First-principles data

C7H8Cu2N16 (space group P-1) by r²SCAN+rVV10 → E_hull 419 meV/atom, E_coh 4.51 eV atom⁻¹, crystallographic density D_x 2.05 g/cc
LaAuO3 (space group #57) by DFT-r2SCAN → bandgap pressure coefficient α_P 15.2 meV/GPa, calculated change in band gap per unit volumetric strain -1.70 eV, calculated direct-gap volume deformation potential a_V -1.69 eV, bulk modulus 111 GPa